Computed values

- LuCuO2 (R-3m), (01-12) surface: r2SCAN adsorption energy of intact H2 (r²SCAN) -0.14 eV
- cubic Pd2ZrCa (Fm-3m): r2SCAN volume 19.6 Å³ per atom
- pyrochlore V2Lu2O7: r2SCAN+U+rVV10 ρ_calc 7.77 g/cm^3, E_hull (compound itself excluded from the hull) 25 meV atom⁻¹
- orthorhombic Sn3La6O2 (Cmmm), (111) face: r2SCAN E_vac − EF 2.54 eV